Computed values

- MnP-type nickel germanide, ε = +3% along [010], all other strain components zero: r2SCAN EPC constant λ 0.230, electron MFP at 300 K 12.08 nm
- Zr₃Lu (No. 25): r2SCAN EPC constant λ 0.373, electron MFP at 300 K 4.889 nm